Computed values

## reaction SiCl* → Cl* + Si* on Si-terminated tetragonal WSi2(112) precovered with 12.1 O per nm², A = 1.24 nm²
rev-vdW-DF2 results
remark: this method missed its lab check on clean surfaces' barriers; the surface itself rearranges; the layer rearranges into a higher form than its reference, and a lower one may exist; an adsorbed state may be short-lived; the barrier may be far too high, as the path may not begin at the reactant's lowest pose; the saddle has no imaginary mode on a rigid slab; may include a further rebuilding of the surface
activation barrier from the adsorbed reactant: 0.51 eV

## reaction C2H6* → 2 CH3* on Sc/Si-terminated ScSi(010) (axes c < a < b)
harmonic transition-state theory on r²SCAN+rVV10//rev-vdW-DF2 results
remark: the same calculation in rev-vdW-DF2 missed its lab check on barriers
log10 of the forward rate constant in s⁻¹ (200 °C): -10.8
log10 of the forward rate constant in s⁻¹ (300 °C): -6.7
log10 of the forward rate constant in s⁻¹ (400 °C): -3.9
log10 of the backward rate constant in s⁻¹ (300 °C, per site at unit coverages): -9.5
log10 of the reaction probability per collision from the gas (300 °C): -18.0

## monoclinic HfO2, nearest-neighbor La_{Hf}–Zr_{Hf} pair, charge +1, spin 1, about C1 symmetry, nucleus: Hf with 7 O at 2.00 to 2.30 Å, 3.98 Å from the atom with the most spin
DD-PBE0 on HSE06 geometries results
remark: the isotropic part lacks core polarization
isotropic ¹⁷⁷Hf hyperfine coupling a: -11.3 MHz
axial ¹⁷⁷Hf hyperfine coupling b (A∥ = a + 2b): 0.59 MHz

## Al(CH3)2Cl* → Al(CH3)Cl* + CH3* step on a mixed Al/Co-terminated CoAl(110) slab carrying 3.3 co-adsorbed CH2CHCH2 per nm², A = 0.91 nm²
RPBE//rev-vdW-DF2 results
remark: the barrier may be too high, as the path starts above the reactants' lowest state; the saddle has no imaginary mode on a rigid slab; the reactant is unbound in this method, so this means little
activation barrier from the adsorbed reactant: 0.67 eV